ordered Ga<sub>0.25</sub>Al<sub>0.75</sub>P (P-43m), C<sub>Ga</sub>, ordered phase of the alloy; r²SCAN with HSE06 band edges (remark: a charge may not be stable; such peaks were too low in GaN; this method missed its lab check on levels); emission peak if radiative (hole capture at charge 0): 1.48 eV
Si2CN4 (Aea2), interstitial W; r²SCAN with HSE06 band edges (remark: a lower state may be missing; such peaks were too low in GaN); emission peak if radiative (electron capture at charge +1): 2.48 eV
luzonite Ga<sub>0.75</sub>Al<sub>0.25</sub>As (P-43m), Au<sub>i</sub>, ordered phase of the alloy; r²SCAN with HSE06 band edges (remark: a lower state may be missing; such peaks were too low in GaN); emission peak if radiative (hole capture at charge -1): 0.71 eV
CdTe (cadmium telluride), Ni<sub>Cd</sub>; r²SCAN+rVV10 with HSE06 band edges (remark: such peaks were too low in GaN; this method missed its lab check on levels); emission peak if radiative (hole capture at charge -1): 1.00 eV